Calculated properties

Crystal & Space group & Functional & Bulk elastic modulus [GPa] \\
\hline
In$_4$O$_{11}$Y$_4$ & #1 & r2SCAN+rVV10 & 145 \\
CTaV$_2$ & #63 & DFT-r2SCAN & 270 \\